Compound	Space group	Case	Theory	Remark	Density of states within about 0.2 eV of the Fermi level [states/eV per atom]
tetragonal Ga3RhSc4	P4/mmm, no. 123	(110)-oriented surface, 7.0 Å film	r2SCAN+SOC	-	0.869
WSb2S	C2/m	(110) surface, 9.4 Å film	N12	-	0.422
rhombohedral Sn2HfMg	R-3m, no. 166	(10-10)-oriented surface, 5.7 Å film	hybrid DFT (HSE06)	doubtful	0.421
tetragonal PdPt4Ru	P4/mmm, no. 123	(110)-oriented surface, 3.9 Å film	MS-B86bl	doubtful	1.344